rev-vdW-DF2 run on bond scission of adsorbed CH2C(CH2)CHO that gives CH2C(CH2)CO* and H* on ruthenium (10-11) (remark: this method missed its lab check) finished: forward barrier E_a,fwd, referenced to the adsorbed reactant = 0.49 eV
optB88-vdW//rev-vdW-DF2 run on N2H4(a) → NH2NH(a) + H(a) on the Mo(110) surface with a preadsorbed fluorine density of 10.7 atoms/nm², slab cell with a surface area of 1.12 nm² (remark: the same calculation in rev-vdW-DF2 missed its lab check on clean surfaces' barriers; the layer has a lower arrangement that the search missed; the layer rearranges into a higher form than its reference, and a lower one may exist) finished: forward barrier E_a,fwd, referenced to the adsorbed reactant = 1.19 eV, E_TS − E(separately adsorbed products) = 1.81 eV, transition-state energy relative to that on the clean surface, both referenced to the gas phase = 0.09 eV